{"compound": "[Rh(C3H4N2)(OH)(H2O)4]2+ (solvent: water)", "system": "octahedral, singlet, ligand bound by 1 ring N, protonated at ring N; ligand, in any protonation state: imidazole", "method": "ωB97M-V/SMD//B3LYP-D4 with no outer waters", "Rh charge in Knizia's intrinsic atomic orbital scheme [e]": 1.34, "intrinsic atomic orbital charge on the imidazole ligand [e]": 0.36, "mean IAO charge of the aqua ligands [e]": 0.20, "IAO fragment charge of the hydroxido ligand [e]": -0.52, "highest IAO charge on any H atom [e]": 0.449}